Task: estimate the r²SCAN+rVV10 result for the O2 adsorption complex on clean Re(0001) (adsorbed as the whole molecule, 0.95 per square nanometre) (remark: at best metastable, as a reacted form is lower in r2SCAN+rVV10).
Answer: shortest adsorbate–surface O–Re distance 1.79 Å and maximum adsorption-induced O–O bond length change 0.057 Å